Simulation summary

r2SCAN meta-GGA predicts that diffusion of interstitial Mg in ordered zincblende Si₀.₅Ge₀.₅ (+2 charge state) has a migration energy (E_m) for three-dimensional transport of 0.94 eV.

RPA+ on r²SCAN's orbitals gives diffusion of interstitial Fe in bixbyite Sc₂O₃ (+1 charge state, unpaired electrons: 3) (remark: this method missed its lab check) a migration energy barrier for 3D percolation of 1.29 eV.

HSE06 on a learned potential's paths predicts that Sr migration by the vacancy mechanism in SrHfO3 (space group Pnma) (charge: 2, path: the easiest) has a migration energy ΔE_m of 3.36 eV.

RPA+ on HSE06's orbitals gives Y vacancy migration in bixbyite Y₂O₃ (-3 charge state) (remark: not checked against measurements) a migration energy for a next-nearest-neighbour jump of 3.53 Å of 2.98 eV.

HSE06 hybrid DFT gives diffusion of interstitial Cu in polar orthorhombic HfO₂ (+2 charge state, unpaired electrons: 1) (remark: this method missed its lab check) a migration energy along the [0 0 1] direction of 2.00 eV.

r2SCAN meta-GGA predicts that B migration by the interstitial mechanism in CaF2 (fluorite-type, charge -1, unpaired electrons: 2) (remark: this method missed its lab check) has a migration energy barrier for 3D percolation of 1.06 eV.

HSE06 on a learned potential's paths predicts that diffusion of interstitial Sr in Sr₃Co(CN)₃ (space group P6₃/m, no. 176) (ion charge: 2, path: the easiest) has a migration energy ΔE_m of 0.87 eV.

r2SCAN meta-GGA gives diffusion of interstitial K in rhombohedral LaAlO₃ (+1 charge state) a migration energy (E_m) for three-dimensional transport of 1.34 eV.